Compound	System	Theory	Remark	Adsorption energy before reaction (negative if bound) [eV]	E_rxn (separated products vs. separated reactants) [eV]	Product-complex energy relative to the separated reactants (products adsorbed, not yet desorbed) [eV]	E_des (product) [eV]
α-cristobalite SiO2(101) with 4.9 single silanols per nm²	reaction O-Cu(hfac)* + H2O → O-Cu(OH)* + Hhfac (co-reactant's ligand exchange; following O-H* + Cu(hfac)2 → O-Cu(hfac)* + Hhfac; the grafted Cu is bonded to one O of the surface), 1.63 nm² cell	HSE06-D3(BJ)//r2SCAN+rVV10	not checked against measurements	-0.99	0.86	0.35	0.51